Crystal & Space group & Theory & Volume per atom [A^3/atom] \\
\hline
Sc4Rh2Ag & R-3m & r2SCAN & 19 \\